Calculated properties

Crystal  Symmetry  Case  Theory  Remark  Result
Cu  #225  substitutional Ta on the Cu site at the 1/2⟨110⟩ 60° dislocation, Burgers vector 1/2⟨110⟩, line along ⟨110⟩, glide plane (111), one defect per 7.6 Å of line  r²SCAN on PBEsol geometries  this method missed its lab check  binding energy to the dislocation (positive if they attract) 0.28 eV
Rh  #225  He_i at the 1/2⟨110⟩ 60° dislocation, Burgers vector 1/2⟨110⟩, line along ⟨110⟩, glide plane (111), one defect per 8.0 Å of line  RPBE on PBEsol geometries  the same calculation in r2SCAN missed its lab check in other metals  binding energy to the dislocation (positive if they attract) 1.63 eV
Si  #227  substitutional As on the Si site at the 90° Shockley partial dislocation, Burgers vector 1/6⟨112⟩, line along ⟨110⟩, glide plane (111), core structure: glide set, with the double-period reconstruction, one defect per 15.4 Å of line  r²SCAN  this method missed its lab check  binding energy to the dislocation (positive if they attract, charge +1) 0.15 eV
GaAs  #216  arsenic vacancy in the gallium core of the 90° Shockley partial, Burgers vector 1/6⟨112⟩, line along ⟨110⟩, glide plane (111), core structure: glide set, with the double-period reconstruction, one defect per 16.0 Å of line  dielectric-dependent r²SCAN hybrid on r²SCAN geometries  the same calculation in r2SCAN missed its lab check in Si; includes the potential of a charged line, which depends on the cell  binding energy to the dislocation (positive if they attract, charge +1) 1.68 eV
Mo  #229  Mo-site Hf impurity at the mixed dislocation (b = 1/2⟨111⟩, character angle 71°), Burgers vector 1/2⟨111⟩, line along ⟨111⟩, glide plane (110), one defect per 8.1 Å of line  RPBE on PBEsol geometries  the same calculation in r2SCAN missed its lab check in other metals  binding energy to the dislocation (positive if they attract) 0.63 eV
Ge  #227  germanium interstitial at the 90° Shockley partial, Burgers vector 1/6⟨112⟩, line along ⟨110⟩, glide plane (111), core structure: glide set, with the double-period reconstruction, one defect per 16.1 Å of line  HSE06 on r²SCAN geometries  the same calculation in r2SCAN missed its lab check in Si; an electronic state is unsure  binding energy to the dislocation (positive if they attract, Fermi level 0.04 eV above the valence band) 1.47 eV; binding energy to the dislocation (positive if they attract, Fermi level 0.61 eV above the valence band) 2.28 eV
W  #229  W-site Si impurity at the mixed dislocation (b = 1/2⟨111⟩, character angle 71°), Burgers vector 1/2⟨111⟩, line along ⟨111⟩, glide plane (110), one defect per 8.2 Å of line  RPBE on PBEsol geometries  the same calculation in r2SCAN missed its lab check  binding energy to the dislocation (positive if they attract) 1.36 eV
GaN  #186  substitutional Mn on the Ga site at a pure-edge threading dislocation (b = a), Burgers vector 1/3⟨11-20⟩, line along [0001], glide plane (1-100), core structure: 5/7 ring, one defect per 10.4 Å of line  dielectric-dependent r²SCAN hybrid on r²SCAN geometries  the same calculation in r2SCAN missed its lab check in Si  binding energy to the dislocation (positive if they attract, Fermi level 51% of the way up the gap, charge +1 at the core and -1 in the bulk) 0.95 eV
Ir  #225  F_i at the 1/2⟨110⟩ 60° dislocation, Burgers vector 1/2⟨110⟩, line along ⟨110⟩, glide plane (111), one defect per 8.1 Å of line  GGA-PBEsol  the same calculation in r2SCAN missed its lab check in other metals  binding energy to the dislocation (positive if they attract) 3.61 eV
SiC  #186  P substituting for Si at the C-core basal-plane 30° Shockley partial, 4H polytype, Burgers vector 1/3⟨1-100⟩, line along ⟨11-20⟩, glide plane (0001), core structure: glide set, with its core atoms paired along the line, one defect per 12.3 Å of line  HSE06 on r²SCAN geometries  the same calculation in r2SCAN missed its lab check in Si  binding energy to the dislocation (positive if they attract, Fermi level 0.46 eV above the valence band) 0.32 eV; binding energy to the dislocation (positive if they attract, Fermi level 2.39 eV above the valence band) 1.40 eV
Al  Fm-3m  Re on Al's site at the 1/2⟨110⟩ edge dislocation, Burgers vector 1/2⟨110⟩, line along ⟨112⟩, glide plane (111), one defect per 9.8 Å of line  RPBE on PBEsol geometries  the same calculation in r2SCAN missed its lab check  binding energy to the dislocation (positive if they attract) 0.07 eV
AlN  #186  Ga_Al at an (a+c)-type threading mixed dislocation, Burgers vector 1/3⟨11-23⟩, line along [0001], glide plane (1-100), lowest core structure found, one defect per 10.0 Å of line  HSE06 on r²SCAN geometries  the same calculation in r2SCAN missed its lab check in Si; may not be converged with the cell's size  binding energy to the dislocation (positive if they attract, Fermi level 1.35 eV above the valence band) 0.29 eV; binding energy to the dislocation (positive if they attract, Fermi level 4.15 eV above the valence band) 1.73 eV